{"compound": "LiGaGeSe₄", "space_group": "I4̄", "method": "GGA-PBEsol", "lowest optical phonon frequency at Γ (imaginary shown as negative) [cm⁻¹]": 65.64}